With r²SCAN, we obtain for Hf2Au3 (P4/nmm) a near-Fermi-level density of states (DOS, window half-width ≈ 0.2 eV) of 0.302 states/eV per atom. With r²SCAN, we obtain for FeNi4 (Immm) (+3% biaxial strain in the (100) plane, other dimensions held) a near-Fermi-level density of states (DOS, window half-width ≈ 0.2 eV) of 0.936 states/eV per atom, a spin polarization near the Fermi level of -68.84 %, a maximum local spin moment of 3.124 μB, a ΔE vs. the undeformed cell of 27.80 meV atom⁻¹ and an average in-plane stress (σ$_{xx}$ + σ$_{yy}$)/2 (tensile > 0) of 12.76 GPa.